Simulation summary

low-cristobalite SiO2 (101) facet terminated by single silanols at 4.9/nm², C atom (in C12H31MoN4; bonded to 3 H and C; C-C 1.54 Å; one of 3 alike) of the adsorbed product of the step O-H* + Mo(NtBu)2(NMe2)2 → O-Mo(NtBu)(NHtBu)(NMe2)2*, adsorbed at a surface density of 0.61 × 10¹⁴ per cm² by r2SCAN ΔSCF on r2SCAN+rVV10 geometries (remark: not checked against measurements; the product may have lower forms) => core-level C 1s binding-energy shift (relative to C bonded to 3 H and C in gaseous Mo(NtBu)2(NMe2)2) 0.88 eV, initial-state part of the C 1s shift (relative to C bonded to 3 H and C in gaseous Mo(NtBu)2(NMe2)2) 1.37 eV, final-state (screening) part of the C 1s shift (relative to C bonded to 3 H and C in gaseous Mo(NtBu)2(NMe2)2) -0.49 eV
(2×2)-O/Ru(0001) (0.25 ML, hcp hollow), C atom (bonded to 3 H and C) of intact adsorbed acetic acid, adsorbed at a surface density of 0.99 × 10¹⁴ per cm² by RPBE ΔSCF on r2SCAN+rVV10 geometries (remark: not checked against measurements; the hole is probably overscreened in this small cell) => core-level C 1s binding-energy shift (relative to C bonded to 3 H and C in gaseous AcOH, after adding the adsorbate-free surface's work function) -0.70 eV